## BaIr4In2Ge4 (I-42m)
DFT (r2SCAN) results
bulk modulus K: 141 GPa